Calculated properties

A surface Cu atom (bonded to 8 Cu, and to N of the adsorbate; 0.1 Å above the adsorbate-free surface's top heavy atom; one of 2 alike) beside intact adsorbed NH2 on bare Cu(100) (coverage 0.99 per nm²) was studied in RPBE ΔSCF on r²SCAN+rVV10 geometries, where its Cu 2p3/2 core-level binding energy relative to E$_F$ (calibrated against one experimental peak) equals 932.40 eV and its ΔE$_B$(Cu 2p3/2) relative to the substrate line equals -0.41 eV.